Antisite arsenic on the boron sublattice in cubic boron arsenide [F-43m] (charge 0, atom: As with 3 B at 2.05 Å and 1 As at 2.40 Å, bonded to the defect's own As) was studied in r2SCAN ΔSCF (remark: such values missed their lab check), where its initial-state As 3d binding-energy shift with respect to the pristine crystal equals 0.40 eV.